compound & theory & remark & result \\
\hline
I-42m Cu2HgGeS4(001) on P4/nmm NdOBr(001) & r2SCAN+rVV10 & - & work of separation per unit area 0.37 J/m^2; minimum distance across the interface d$_{min}$ 2.95 Å; interfacial dipole 0.14 eV \\
c-BN(110) on a Li$_{2}$CeN$_{2}$(10-11) substrate & r2SCAN+rVV10 & - & work of separation per unit area 1.15 J/m^2; minimum distance across the interface d$_{min}$ 1.45 Å; interfacial dipole 2.56 eV \\
ZnSiAs$_{2}$(110) on a TlErS$_{2}$(0001) substrate & r2SCAN+rVV10 & - & work of separation per unit area 0.30 J/m^2; minimum distance across the interface d$_{min}$ 2.79 Å; interfacial dipole 0.71 eV \\
Y$_{2}$Si$_{2}$O$_{7}$(110) on an InSbS$_{3}$(001) substrate & r2SCAN+rVV10 & - & work of separation per unit area 0.35 J/m^2; minimum distance across the interface d$_{min}$ 2.24 Å; interfacial dipole -0.26 eV \\
NbO$_{2}$(100) on a ZrCl$_{2}$(0001) substrate & r2SCAN+rVV10 & - & work of separation per unit area 0.28 J/m^2; minimum distance across the interface d$_{min}$ 2.97 Å; interfacial dipole 0.06 eV \\
Pm-3m LaAlO3(110) on R-3m RbTmO2(10-14) & r2SCAN+rVV10 & - & work of separation per unit area 0.95 J/m^2; minimum distance across the interface d$_{min}$ 2.29 Å; interfacial dipole 2.30 eV \\
Fm-3m PbTe(111) on P63/mmc MoTe2(0001) & r2SCAN+rVV10 & - & work of separation per unit area 0.29 J/m^2; minimum distance across the interface d$_{min}$ 3.42 Å; interfacial dipole -0.03 eV \\
RhSi(100) on a Ti(10-10) substrate & r2SCAN+rVV10 & - & work of separation per unit area 4.04 J/m^2; minimum distance across the interface d$_{min}$ 2.44 Å; contact potential difference Φ(film) − Φ(substrate) 0.70 eV \\
Pmn21 WTe2(001) on P6422 TaSi2(10-10) & r2SCAN+rVV10 & - & work of separation per unit area 1.27 J/m^2; minimum distance across the interface d$_{min}$ 2.73 Å; contact potential difference Φ(film) − Φ(substrate) 0.81 eV \\
two-layer VTe$_{2}$ slab & r2SCAN+rVV10 & this method failed a lab check: work of separation & separation energy per unit area 0.359 J/m^2 \\
VB(111) on a CaMg$_{2}$As$_{2}$(10-11) substrate & r2SCAN+rVV10 & this method failed a lab check: work of separation & work of separation per unit area 1.66 J/m^2 \\
TlCl(110) on a Mg$_{2}$PN$_{3}$(100) substrate & r2SCAN+rVV10 & - & work of separation per unit area 0.78 J/m^2; minimum distance across the interface d$_{min}$ 2.51 Å; interfacial dipole 0.69 eV \\